Simulation summary

## antipolar HfO2 (orthorhombic, Pbca, No. 61) with cation-site occupancies of 3.12% Y and 3.12% Gd and a compensating O-site vacancy fraction of 1.56%, zero stress, one Hf30YGdO63 special quasirandom structure (SQS)
r2SCAN+rVV10 results
remark: not checked against measurements
shortest lattice parameter of the pseudocubic cell: 5.008 Å
middle pseudocubic lattice parameter: 5.077 Å
length of the longest pseudocubic cell edge: 5.236 Å

## amorphous InGaZnO_x (In/Ga/Zn molar ratio 4/2/3), Ga atom (with a share of the trapped electrons; neighbours O at 1.87, 1.90 and 1.97 Å; nearest metal In at 2.65 Å; 1.51 Å from the defect) at an O vacancy (charge 0; the missing O was bonded to 1 In and 2 Ga; nearest metals Ga at 1.5 Å, In at 1.7 Å, Ga at 2.9 Å, In at 3.0 Å and Zn at 3.2 Å)
LAK ΔSCF on r2SCAN geometries results
remark: not checked against measurements; a learned potential made the glass
gallium 2p core-level binding energy minus its mean value in the film without defects: -0.40 eV

## palladium monosilicide in No. 62, off-stoichiometric, +0.2 at.% Si
r2SCAN + transition-state theory with r2SCAN vibrations results
remark: this method missed its lab check on diffusion in compounds; a lower path may exist
activation energy for net-transport (not tracer) diffusion of Pd along the a axis at 300 °C: 2.22 eV
log10 of the mass-transport (non-tracer) diffusion coefficient of Pd along the a axis in cm²/s at 100 °C: -32.7
log10 of the mass-transport (non-tracer) diffusion coefficient of Pd along the a axis in cm²/s at 300 °C: -22.6
log10 of the mass-transport (non-tracer) diffusion coefficient of Pd along the a axis in cm²/s at 400 °C: -19.7
D0 of Pd along the a axis for net transport (not tracer diffusion): 0.0008 cm²/s
a-axis diffusion activation volume of Pd for net transport, not tracer diffusion: 0.75 atomic volumes

## CH2NCH/Cu(111) adsorption system
rev-vdW-DF2 results
remark: this method missed its lab check
ΔE_form with CH4, NH3 and H2 gases as the energy reference: 3.93 eV

## Mo(100) with one Mo atom 3.0 Å below the surface replaced by Sn
r2SCAN+rVV10 on rescaled rev-vdW-DF2 geometries results
remark: the same calculation in rev-vdW-DF2 missed its lab check on pure metals
energy change on replacing one molybdenum atom with tin (source: solid α-tin, sink: solid molybdenum): 0.51 eV
segregation energy relative to the equivalent site 4.6 Å below the surface (negative if this site is favored): -0.46 eV

## NiO (100) surface, no adsorbates, reaction Ni(acac)2* + 2 H* (on O) → Ni vacancy holding 2 H + Ni(acac)2(g) at a top Ni atom (originally bonded to 5 O), 1.38 nm² slab cell
RPBE//r2SCAN+rVV10 results
remark: not checked against measurements; another spin state is close in energy; crowded by its periodic images
energy change on desorption of the etch product: -1.21 eV

## Ru self-adatom on Ru(0001) with 25 at.% Co in the outermost layer
DFT (PBEsol) results
remark: the same calculation in r2SCAN+rVV10 missed its lab check on metal adatoms; the added element's arrangement is assumed
ΔE_ads from the free atom (negative = exothermic): -6.352 eV

## CdF2(111), reaction Cd(CH3)* + F* + Al(CH3)3(g) → Cd(CH3)2* + AlF(CH3)2(g) at a top Cd atom (originally bonded to 7 F), 1.50 nm² slab cell
rev-vdW-DF2//r2SCAN+rVV10 results
remark: not checked against measurements; a state may be metastable
ΔE of ligand uptake: 0.53 eV

## reaction 5 RhF6(g) + 13 SiH3CH3(g) → Rh5Si3(s) + 10 SiF3CH3(g) + 39/2 H2(g) + 3 CH3(g)
ωB97M-V with measured sublimation enthalpies and rev-vdW-DF2's formation energy of the solid results
remark: this method missed its lab check
ΔH_298K for the reaction: -95.48 eV

## LuMo6Se8 in R-3, r2SCAN structure
LAK + Boltzmann transport with a constant mean free path results
remark: the same calculation in r2SCAN missed its lab check; the mean Hall coefficient's sign depends on the scattering that is assumed; so anisotropic that a polycrystal's value can lie far from the mean
ordinary RH at 295 K (H ∥ a, low-field limit, negative if electron-like): 10.8 ×10⁻¹⁰ m³/C
low-field ordinary Hall coeff. (295 K, B ∥ c, n-type negative): -28.3 ×10⁻¹⁰ m³/C
ordinary Hall coefficient R0 in the weak-field limit at 295 K, averaged over directions (negative for electron-like carriers): -2.21 ×10⁻¹⁰ m³/C

## Al + Se system (two neutral atoms in free space), unrestricted formalism, lowest electronic state obtained
scalar-relativistic r2SCAN results
net number of unpaired spins at a separation of 2 Å: 1

## calcium-doped Hf0.5Zr0.5O2, monoclinic P21/c polymorph, 6.25% cation-site substitution, 3.12% of O sites vacant as compensation, zero stress, one Hf15Zr15Ca2O62 special quasirandom structure (SQS)
r2SCAN+rVV10 results
average Born effective charge of Ca: 2.55 e
average Born effective charge of Hf: 5.12 e
average Born effective charge of Zr: 5.19 e
average Born effective charge of O: -2.58 e

## aqueous oxidation of the Si-Si bond of Si(BH3⁻)(SiH3)(OH)-SiH3 (a cluster model of silicon with boron) by HO2⁻, concerted oxidation pathway, an alternative to the lowest one located, 3 additional explicit waters, etchant concentration 1 mol/L
r2SCAN-D4/SMD//B3LYP-D4 results
remark: this method missed its lab check; continuum solvation is poor at so high a charge
largest free energy barrier at 25 °C measured from the reactants or any preceding minimum: 22.9 kJ mol⁻¹

## amorphous HfO2 with 6.7 OH per nm², reaction [C4H10N]* + HfCp(NMe2)3 → NMe2* + [C4H10N]Hf(C5H5)(NMe2)2 (HfCp(NMe2)3 = (cyclopentadienyl)tris(dimethylamido)hafnium) at a full inhibitor layer of butylamine (bound by BuNH2 + OH* → C4H10N* + H2O; 4.2 per nm²), less one molecule per cell,, 1.19 nm² cell
ωB97M-V//r2SCAN+rVV10 results
remark: not checked against measurements; in the adsorbed product the ligand only bridges to the surface; one patch of a glass that a learned potential made
reaction energy from the separated reactants to the adsorbed products: -0.31 eV

## amorphous Al2O3 with 7.2×10¹⁴ OH/cm², bis(ethylbenzene)molybdenum adsorbed, A = 2.22 nm², P = 10 Pa
transition-state theory on r2SCAN+rVV10 results
remark: not checked against measurements; one patch of a glass that a learned potential made; the slab has a lower form
log10 of the equilibrium site occupancy (fraction of sites) by the intact molecule at 250 °C, neglecting reactions: -4.2

## gas-phase reaction e + ZrF(NH2) → NH2⁺ + ZrF + 2e
CCSD(T)//ωB97X-D3(BJ) results
remark: not checked against measurements; a ground state's spin is unsure
thermochemical threshold at 0 K: 15.26 eV